DFT results

HSE gives FeB-type TiSi (space group Pnma, #62) a V/N of 14.6 Å³/atom. HSE06+D3 predicts that Li2TeI3Br3 (space group Cm) has a V/N of 32.9 Å³/atom. GGA-PBEsol gives LiLaYC3O9F (space group P3m1) a V/N of 11.0 Å³/atom. GGA-PBEsol gives KRb₃Sr₄Bi₃As (space group I4mm, #107) a V/N of 44.1 Å³/atom.